Computed values

Formula, System, Functional, Remark, Result
thermal ALD of Ni on Ni(111) using Ni(EtCp)2 followed by CH3CH(CH3)OH, "doses: 10 Pa for 2 s then 100 Pa for 10 s, with 5 s purges", a mean-field microkinetic model on optB88-vdW//rev-vdW-DF2 (worse than guessing on published processes), "this model missed its lab check; the model has no sink for the precursor's carbon, so any that stays limits growth; no growth of Ni, with solid C favoured; that may be false, as this functional puts deposition too far uphill", net growth per cycle (GPC) of Ni at 100 °C 0.00 atoms/nm²; net growth per cycle (GPC) of Ni at 200 °C 0.00 atoms/nm²; net growth per cycle (GPC) of Ni at 300 °C 0.00 atoms/nm²; net growth per cycle (GPC) of Ni at 400 °C 0.00 atoms/nm²
"thermal ALD of NiSi on Ni/Si-terminated NiSi(010) (axes b < a < c) from NiCp(NO), then SiH3N(CH3)2", "doses: 10 Pa for 2 s then 100 Pa for 10 s, with 5 s purges", a mean-field microkinetic model on optB88-vdW//rev-vdW-DF2 (worse than guessing on published processes), "this model missed its lab check; growth from the precursor alone may be false; the model has no sink for the precursor's carbon, so any that stays limits growth; saturation is unsure, as dense layers rebuild the surface; no growth of NiSi, with solid Si3N4 favoured; that may be false, as this functional puts deposition too far uphill", net growth per cycle (GPC) of Ni at 300 °C 0.00 atoms/nm²; net growth per cycle (GPC) of Si at 300 °C 0.00 atoms/nm²